Computed values

compound, space group, system, method, remark, result
melt-quenched amorphous InGaZnO4 (quench rate 270 K/ps), -, "O atom (bonded to 1 In and 2 Ga at 1.86 to 2.22 Å), defect-free, melt-quenched sample 7", LAK on r²SCAN geometries, such values missed their lab check; a learned potential made the glass, oxygen-17 quadrupolar coupling C_Q 5.29 MHz
hexagonal MoP, #187, "unsupported 1.78-nm-thick nanosheet with (11-20) faces, made, number of atomic layers: 11, T: 300 K, transport axis: [0001]", PBEsol on rescaled r²SCAN geometries, not checked against measurements; functionals differ widely on its moments, ballistic conductance per unit width 12.1 G₀/nm; specific ballistic conductance Gb/A 0.531 ×10¹⁵ S/m²; ballistic conductance per area normalized to the bulk value 0.701; (σ/τ)/(σ/τ)_bulk at equal constant τ 0.306
product complex for the gas-phase abstraction reaction TiCl4 + H → TiCl3 + HCl, -, multiplicity = 2, PW6B95-D3(BJ)//ωB97X-D3(BJ), not checked against measurements, enthalpy change from the free reactants at 298 K -100.2 kJ/mol
FSG (SiOF) with 7 at.% F (modeled as Si36F8O68), -, "one Cl2 molecule, diffusion bottleneck of a single cell, in an Si9O9 ring, centered 2.36 Å from the closest atom of the guest-free glass, closest contact d(Cl–O) = 2.72 Å", r²SCAN+rVV10, not checked against measurements; the glass is a bond-switching model, "percolation barrier for permeation through the glass, measured from the free gas 0.90 eV; energy barrier for diffusion along the easiest path through the glass (highest point minus lowest-energy site) 1.39 eV; ZPE-corrected minus uncorrected permeation barrier 0.04 eV"
cyclic CH2CH2CH2CHCH adsorbed on Al-terminated RuAl(100), -, -, detailed balance with unit sticking on optB88-vdW//rev-vdW-DF2, the same calculation in rev-vdW-DF2 missed its lab check on binding energies, log10 of the desorption rate constant in s⁻¹ at 200 °C 5.9; log10 of the desorption rate constant in s⁻¹ at 300 °C 8.0; log10 of the desorption rate constant in s⁻¹ at 400 °C 9.4
amorphous In-Ga oxide (In:Ga = 3:1), -, "In atom (bonded to 6 O at 2.03 to 2.59 Å), defect-free, quenched sample 3", r²SCAN, "such values missed their lab check, which had only other elements; a learned potential made the glass", nuclear quadrupole interaction constant C_Q(¹¹⁵In) -348 MHz; asymmetry parameter η of the electric field gradient tensor 0.48
intermediate in the aqueous cleavage of the Si-C bond of Si(CH2SiH3)F2-CH2SiH3 (a cluster model of SiC or SiCO) by acid hydrolysis with H3O⁺, -, "3 further explicit waters, etchant at 1 mol/L, direct path with no adduct; at this point: with the bond whole", ωB97M-V/SMD//B3LYP-D4, -, bond order (Wiberg) of the Si–C linkage to the departing fragment 0.57; IAO partial charge of the central Si 1.94 e; charge of the departing C atom in the intrinsic atomic orbital basis -1.07 e
amorphous SiO2 with 4.1 OH per 100 Å² of surface, -, "reaction [C2H3O2]* + Hf(NO3)4 → NO3* + [C2H3O2]Hf(NO3)3 at a full inhibitor layer of acetic acid (bound by AcOH + OH* → C2H3O2* + H2O; 3.4 per nm²), A = 1.45 nm², P = 10 Pa", transition-state theory on HSE06-D3(BJ)//r²SCAN+rVV10, not checked against measurements; an unconfirmed saddle; one patch of a glass that a learned potential made; the slab has a lower form; with estimated vibrations, "common logarithm of the forward reaction rate coefficient (per second, from the adsorbed state) at 250 °C -6.5"